Compound & Space group & Method & Stiffness matrix element C11 [GPa] & Stiffness matrix element C12 [GPa] & Stiffness matrix element C13 [GPa] & Stiffness matrix element C33 [GPa] & Stiffness matrix element C44 [GPa] \\
\hline
Zr₃NiPdAuAl₃ & #174 & DFT-r2SCAN & 214 & 91.8 & 131 & 176 & 91.2 \\